Simulation summary

Formula  Symmetry  System  Theory  Result
(110) Au1 Pd1 Sn1 surface  I4mm  12.5-Å-thick slab  OFR2  density of states within about 0.2 eV of the Fermi level 0.312 states/eV per atom
(001) Ir2 Ni1 O6 surface  P42/mnm  13.9-Å-thick slab  r2SCAN meta-GGA  density of states within about 0.2 eV of the Fermi level 0.265 states/eV per atom; spin polarisation near the Fermi level 12.79 %; largest spin moment on one atom 1.556 μB
(0001) Ni1 Pd3 surface  P63/mmc  6.6-Å-thick slab  DFT (PBEsol)  density of states within about 0.2 eV of the Fermi level 1.819 states/eV per atom; spin polarisation near the Fermi level -70.18 %; largest spin moment on one atom 1.035 μB
MgZrPdZn  F-43m  -  HSE06 hybrid DFT  density of states within about 0.2 eV of the Fermi level 0.395 states/eV per atom; mean Fermi velocity 4.812 10⁵ m/s
Sc2Cu2Bi  P4/mbm  -  vdW-DF3-opt2  density of states within about 0.2 eV of the Fermi level 0.453 states/eV per atom
(100) Au1 Pt1 Ti1 surface  P4/nmm  10.1-Å-thick slab  TM  density of states within about 0.2 eV of the Fermi level 0.767 states/eV per atom
(100) Ga1 Rh1 Zr4 surface  I422  6.6-Å-thick slab  HSE06 hybrid DFT  density of states within about 0.2 eV of the Fermi level 0.606 states/eV per atom
(100) Fe1 La1 Si3 surface  I4mm  6.2-Å-thick slab  HSE06 hybrid DFT  density of states within about 0.2 eV of the Fermi level 0.409 states/eV per atom
Mn1 Ta3  P4/mmm  -  r2SCAN meta-GGA  density of states within about 0.2 eV of the Fermi level 0.595 states/eV per atom; mean Fermi velocity 5.935 10⁵ m/s
(100) B2 Ir1 surface  Pmmn  7.8-Å-thick slab  DFT-LDA  density of states within about 0.2 eV of the Fermi level 0.240 states/eV per atom
(100) In1 Pt8 surface  I4/mmm  16.8-Å-thick slab  r2SCAN meta-GGA  density of states within about 0.2 eV of the Fermi level 1.038 states/eV per atom
Al6 Ta1  I4/mmm  -  MS-B86bl  density of states within about 0.2 eV of the Fermi level 0.351 states/eV per atom
YPdGe2  Cmcm  (001) surface, 6.4 Å film  HSE06 hybrid DFT  density of states within about 0.2 eV of the Fermi level 0.517 states/eV per atom
BaCo2Si2  I4/mmm  -  r2SCAN meta-GGA  density of states within about 0.2 eV of the Fermi level 0.322 states/eV per atom
(110) Mo1 Nb2 Zr1 surface  P4/mmm  6.8-Å-thick slab  DFT-LDA  density of states within about 0.2 eV of the Fermi level 1.340 states/eV per atom
LaRuIrP2  P4/nmm  -  vdW-DF-C09  density of states within about 0.2 eV of the Fermi level 0.355 states/eV per atom